C15 TaV2
functional: r2SCAN+SOC
density of states within about 0.4 eV of the Fermi energy: 1.257 states/eV per atom

hcp cadmium metal (#194)
functional: DFT-PBEsol
density of states within about 0.4 eV of the Fermi energy: 0.235 states/eV per atom